Computed values

## TiPd2 (space group I4/mmm, no. 139)
DFT-r2SCAN results
magnetic moment: 0.00 μ_B/atom

## RaErAuTe3 (space group Cmcm, no. 63)
r2SCAN+rVV10 results
remark: 4f moments left out
magnetic moment: 0.00 μ_B/atom